Compound & Space group & Theory & Electron effective mass [m_e] \\
\hline
Ba$_3$HfSn$_2$O$_9$ & Cmmm, orthorhombic & DFT-PBEsol & 0.29 \\